Calculated properties

Task: estimate the r²SCAN result for AlRhTm (Pnma).
Answer: plasma frequency 3.74 eV, rms Fermi velocity 4.36 ×10⁵ m/s, resistivity times mean free path 16.4 ×10⁻¹⁶ Ω m², lowest plasma frequency 2.17 eV, highest plasma frequency 4.85 eV and resistivity times mean free path along best axis 9.92 ×10⁻¹⁶ Ω m²

Task: estimate the r²SCAN result for Al2Ni9Sc (P4/mmm).
Answer: nearest neighbours (Ni–Ni) 2.47 Å, nearest neighbours (Ni–Al) 2.48 Å and nearest neighbours (Sc–Ni) 2.54 Å

Q: What does r2SCAN+rVV10 give for BaAgPuTe3 (Cmcm)?
A: The hole mass (along c) is 0.46 m_e, the hole mass (along a) is 0.58 m_e and the hole mass (along b) is 1.1 m_e.

Q: What does r²SCAN give for GaMg2SrZn (I4mm)?
A: The interband ε2 (3 eV) is 8.1 and the interband ε2 (5 eV) is 3.3.

Task: estimate the r2SCAN+U+rVV10 result for F8RbSn2V (P-1).
Answer: sizes of spin moments (with spin-orbit coupling, V) 1.52 μB and net spin moment (with spin-orbit coupling) 2.00 μB per formula unit

Q: What does r²SCAN give for RhTi5 (P4/mmm)?
A: The nearest neighbours (Ti–Rh) is 2.67 Å and the nearest neighbours (Ti–Ti) is 2.80 Å.

Task: estimate the r²SCAN result for Al3Pd12Sb (P4/mmm) (remark: metallic, and in good metals electrons carry most of the heat).
Answer: bulk over shear modulus 3.32, longitudinal sound speed 4.91 km/s, transverse sound speed 2.27 km/s, mean sound speed 2.56 km/s, Debye temperature 310 K and minimum lattice thermal conductivity 0.87 W/(m K)

Task: estimate the r2SCAN+rVV10 result for AgAsBa (P-6m2).
Answer: shear modulus 31.7 GPa, Young's modulus 79.3 GPa, Poisson ratio 0.25, density 6.46 g/cm³, hydrostatic bulk modulus 52.1 GPa and universal anisotropy index 0.34